Computed values

In experiments on unstrained Fe3Al (D03, Fm-3m), the magnetic anisotropy constant is -0.008 MJ/m³ (300 K, ordered). In experiments on unstrained Fe3Al (Fm-3m), the ordered moment is 2.14 μB (for Fe, Fe I site). D03-ordered triiron aluminide (+0.75% uniaxial strain along [110]) was studied in DFT-LDA, where its mean density of states in a window of roughly ±0.2 eV centred on E_F equals 1.174 states/eV per atom, its ⟨v_F⟩ equals 1.843 10⁵ m/s, its spin polarisation near the Fermi level equals 8.90 %, its highest spin moment of any atom equals 2.184 μB, its E_MAE (easy axis > 0) equals 0.005 meV/atom and its K_MCA (> 0 for an easy axis) equals 0.079 MJ/m³.